Calculated properties

crystal; space group; system; theory; result
Sr5CaCd4; P4/mmm, #123; -; PET-OMat-S (machine-learned potential); "elastic stiffness coefficient c44 15.66 GPa; Poisson's ratio from the Hill-averaged bulk and shear moduli 0.224; aggregate compressional wave velocity V_P 2.995 km/s; transverse elastic wave velocity in the polycrystal 1.787 km/s; Debye temperature (elastic) 177.2 K"
CuIn4MnSe8; R3m, #160; -; PET-OMat-S (machine-learned potential); "elastic stiffness coefficient c44 14.74 GPa; Poisson's ratio from the Hill-averaged bulk and shear moduli 0.353; aggregate compressional wave velocity V_P 3.701 km/s; transverse elastic wave velocity in the polycrystal 1.766 km/s; Debye temperature (elastic) 201.3 K"
Hf3ZrO8; R-3m; -; MACE-MPA-0+D3(BJ) (machine-learned potential); "elastic stiffness coefficient c44 181.0 GPa; Poisson's ratio from the Hill-averaged bulk and shear moduli 0.315; aggregate compressional wave velocity V_P 6.427 km/s; transverse elastic wave velocity in the polycrystal 3.341 km/s; Debye temperature (elastic) 502.7 K"
SrHfSb2; R-3m, #166; -; MACE-MPA-0 (machine-learned potential); "elastic stiffness coefficient c44 42.96 GPa; Poisson's ratio from the Hill-averaged bulk and shear moduli 0.248; aggregate compressional wave velocity V_P 3.662 km/s; transverse elastic wave velocity in the polycrystal 2.119 km/s; Debye temperature (elastic) 224.6 K"
MgPd5Al4; P4/mmm, #123; -; PET-OMAD-S (machine-learned potential); "elastic stiffness coefficient c44 76.05 GPa; Poisson's ratio from the Hill-averaged bulk and shear moduli 0.339; aggregate compressional wave velocity V_P 5.071 km/s; transverse elastic wave velocity in the polycrystal 2.501 km/s; Debye temperature (elastic) 343.6 K"
ZnIn4P4Se; R3m; -; SevenNet-0 (machine-learned potential); "elastic stiffness coefficient c44 24.62 GPa; Poisson's ratio from the Hill-averaged bulk and shear moduli 0.287; aggregate compressional wave velocity V_P 4.417 km/s; transverse elastic wave velocity in the polycrystal 2.413 km/s; Debye temperature (elastic) 270.4 K"
Cd4Mg3S2Se5; R3m, #160; -; PET-OMat-S (machine-learned potential); "elastic stiffness coefficient c44 32.75 GPa; Poisson's ratio from the Hill-averaged bulk and shear moduli 0.276; aggregate compressional wave velocity V_P 4.499 km/s; transverse elastic wave velocity in the polycrystal 2.503 km/s; Debye temperature (elastic) 297.6 K"
Ag2CuPS4; I-42m, #121; -; MACE-MPA-0 (machine-learned potential); "elastic stiffness coefficient c44 16.37 GPa; Poisson's ratio from the Hill-averaged bulk and shear moduli 0.368; aggregate compressional wave velocity V_P 4.178 km/s; transverse elastic wave velocity in the polycrystal 1.908 km/s; Debye temperature (elastic) 233.9 K"
HgAl4As4Se; R3m, #160; -; PET-OMAD-S+D3(BJ) (machine-learned potential); "elastic stiffness coefficient c44 27.56 GPa; Poisson's ratio from the Hill-averaged bulk and shear moduli 0.304; aggregate compressional wave velocity V_P 4.738 km/s; transverse elastic wave velocity in the polycrystal 2.516 km/s; Debye temperature (elastic) 293.8 K"
KPtH3; P63/mmc; on the lattice of KPdH3; PET-OMat-S (machine-learned potential); "elastic stiffness coefficient c44 3.05 GPa; Poisson's ratio from the Hill-averaged bulk and shear moduli 0.310"
Dy4SnSiS2; I-4m2, #119; -; SevenNet-0 (machine-learned potential); "elastic stiffness coefficient c44 5.37 GPa; Poisson's ratio from the Hill-averaged bulk and shear moduli 0.361"
UAgSn; P6_3/mmc, #194; -; SevenNet-l3i5 (machine-learned potential); "elastic stiffness coefficient c44 42.28 GPa; Poisson's ratio from the Hill-averaged bulk and shear moduli 0.260; aggregate compressional wave velocity V_P 3.239 km/s; transverse elastic wave velocity in the polycrystal 1.845 km/s; Debye temperature (elastic) 218.4 K"
Mg4Pd3Zn; R-3m, #166; -; PET-MAD-S 1.6 (machine-learned potential); "elastic stiffness coefficient c44 26.67 GPa; Poisson's ratio from the Hill-averaged bulk and shear moduli 0.345; aggregate compressional wave velocity V_P 4.360 km/s; transverse elastic wave velocity in the polycrystal 2.119 km/s; Debye temperature (elastic) 281.4 K"
BaAg2Ga3; P6/mmm, #191; -; PET-OMAD-S (machine-learned potential); "elastic stiffness coefficient c44 30.22 GPa; Poisson's ratio from the Hill-averaged bulk and shear moduli 0.286; aggregate compressional wave velocity V_P 3.677 km/s; transverse elastic wave velocity in the polycrystal 2.014 km/s; Debye temperature (elastic) 243.7 K"
YRh2P2; P4/nmm; -; SevenNet-l3i5 (machine-learned potential); "elastic stiffness coefficient c44 26.62 GPa; Poisson's ratio from the Hill-averaged bulk and shear moduli 0.399; aggregate compressional wave velocity V_P 5.291 km/s; transverse elastic wave velocity in the polycrystal 2.166 km/s; Debye temperature (elastic) 288.4 K"
LaCdGa; P6_3/mmc, #194; -; PET-OMat-S (machine-learned potential); "elastic stiffness coefficient c44 34.08 GPa; Poisson's ratio from the Hill-averaged bulk and shear moduli 0.246; aggregate compressional wave velocity V_P 3.747 km/s; transverse elastic wave velocity in the polycrystal 2.175 km/s; Debye temperature (elastic) 243.3 K"
RePd5Ge; P4/mmm, #123; -; PET-OMat-S (machine-learned potential); "elastic stiffness coefficient c44 72.71 GPa; Poisson's ratio from the Hill-averaged bulk and shear moduli 0.352; aggregate compressional wave velocity V_P 4.582 km/s; transverse elastic wave velocity in the polycrystal 2.192 km/s; Debye temperature (elastic) 292.6 K"
AuZn5; P-62m, #189; -; PET-OMat-S (machine-learned potential); "elastic stiffness coefficient c44 33.46 GPa; Poisson's ratio from the Hill-averaged bulk and shear moduli 0.363; aggregate compressional wave velocity V_P 3.342 km/s; transverse elastic wave velocity in the polycrystal 1.552 km/s; Debye temperature (elastic) 209.7 K"
Fe3Co2Al3; R3m, #160; -; EAM (force field); "elastic stiffness coefficient c44 49.33 GPa; Poisson's ratio from the Hill-averaged bulk and shear moduli 0.309; aggregate compressional wave velocity V_P 5.929 km/s; transverse elastic wave velocity in the polycrystal 3.116 km/s; Debye temperature (elastic) 444.7 K"
Mo2Cu3Ni3; P-6m2, #187; -; PET-OMat-S (machine-learned potential); "elastic stiffness coefficient c44 56.45 GPa; Poisson's ratio from the Hill-averaged bulk and shear moduli 0.365; aggregate compressional wave velocity V_P 5.340 km/s; transverse elastic wave velocity in the polycrystal 2.460 km/s; Debye temperature (elastic) 356.6 K"
YPtP; P-6m2; -; PET-OMat-S (machine-learned potential); "elastic stiffness coefficient c44 54.32 GPa; Poisson's ratio from the Hill-averaged bulk and shear moduli 0.329; aggregate compressional wave velocity V_P 4.549 km/s; transverse elastic wave velocity in the polycrystal 2.296 km/s; Debye temperature (elastic) 286.4 K"
NiAuAgSn2; P3m1; -; PET-OMat-S (machine-learned potential); "elastic stiffness coefficient c44 15.10 GPa; Poisson's ratio from the Hill-averaged bulk and shear moduli 0.464"
P2Se3; P-3m1, #164; on the lattice of As2Se3; PBEsol+D3(BJ); "elastic stiffness coefficient c44 6.65 GPa; Poisson's ratio from the Hill-averaged bulk and shear moduli 0.226"
Pt3Si; Pm-3m, #221; -; HSE06; "elastic stiffness coefficient c44 77.43 GPa; Poisson's ratio from the Hill-averaged bulk and shear moduli 0.380; aggregate compressional wave velocity V_P 4.448 km/s; transverse elastic wave velocity in the polycrystal 1.954 km/s; Debye temperature (elastic) 269.4 K"